Simulation summary

When Ti_Mo–H_ad complex in free-standing monolayer 2H-MoS2 is calculated with r²SCAN+rVV10 (remark: the same atoms are lower as another defect; a lower bound, as the guest's own compounds aren't counted; not checked against measurements), the E_form (neutral, Mo-rich, Ti ref. hcp Ti, H ref. H2 gas) is -0.11 eV and the E_form (neutral, S-rich, Ti ref. hcp Ti, H ref. H2 gas) is -2.89 eV.

When H adatom adjacent to a vacant Mo site in suspended monolayer 2H-MoTe2 is calculated with hybrid DFT (HSE06) (remark: the same atoms are lower as another defect; not checked against measurements), the formation energy when neutral (from H2 gas and bcc Mo) is 4.22 eV.

We ran r²SCAN+rVV10 on Mo_W–H_ad complex in free-standing monolayer 2H-WSe2 (remark: the same atoms are lower as another defect; a lower bound, as the guest's own compounds aren't counted; not checked against measurements) and found that its W-rich neutral formation energy relative to bcc Mo for Mo and gas-phase H2 for H is 1.36 eV and its Se-rich neutral formation energy relative to bcc Mo for Mo and gas-phase H2 for H is -0.26 eV.

We ran rev-vdW-DF2 on zinc on the boron site in freestanding monolayer h-BN (remark: depends on the cell's size; not checked against measurements) and found that its formation energy when neutral (from hcp Zn and α-B) is 6.59 eV.

When Nb_Mo–H_ad complex in free-standing monolayer 2H-MoSe2 is calculated with r²SCAN+rVV10 (remark: the same atoms are lower as another defect; not checked against measurements), the formation energy when neutral (from bcc Nb, H2 gas and bcc Mo) is -0.05 eV.

We ran r²SCAN+rVV10 on Zr substituting for Hf in free-standing monolayer 1T-HfS2 (remark: a lower bound, as the guest's own compounds aren't counted; not checked against measurements) and found that its uncharged-defect formation energy (Hf-rich, μ_Zr from bulk hcp Zr) is 0.03 eV and its uncharged-defect formation energy (S-rich, μ_Zr from bulk hcp Zr) is -5.18 eV.

We ran r²SCAN+rVV10 on free-standing 2H-WS2 monolayer with Se at the S site (remark: not checked against measurements) and found that its charge-neutral formation energy, solid Se and α-S references is 0.46 eV.

When adsorbed H atom (H_ad) on free-standing monolayer 1T-PtSe2 is calculated with rev-vdW-DF2 (remark: not checked against measurements), the formation energy of the neutral defect relative to gas-phase H2 is 0.93 eV.

When F substituting for S in free-standing monolayer 1T-SnS2 is calculated with hybrid DFT (HSE06) (remark: depends on the cell's size; a lower bound, as the guest's own compounds aren't counted; not checked against measurements), the neutral-state formation energy, Sn-rich, relative to F2 gas for F is -2.39 eV and the neutral-state formation energy, S-rich, relative to F2 gas for F is -1.71 eV.

We ran hybrid DFT (HSE06) on adjacent Se vacancies in the same plane of free-standing monolayer 1T-SnSe2 (remark: depends on the cell's size; not checked against measurements) and found that its neutral defect formation energy relative to bulk Se is 2.38 eV, its formation energy of the neutral defect under Sn-rich conditions is 1.16 eV and its formation energy of the neutral defect under Se-rich conditions is 2.38 eV.

When substrate-free 1L-InSe with one adsorbed Cl atom is calculated with rev-vdW-DF2 (remark: not checked against measurements), the formation energy of the neutral defect relative to gas-phase Cl2 is -0.08 eV.

When O-substitutional N in freestanding ML SnO is calculated with rev-vdW-DF2 (remark: not checked against measurements), the formation energy when neutral (from N2 gas and O2 gas) is 4.16 eV.